DFT results

Si: the Si(001) surface with 1 B, 2 P and 2 H added, and 2 Si removed, structure 9cba28 was studied in PBEsol, where its E<sub>rel</sub> (start = 0) equals -2.21 eV.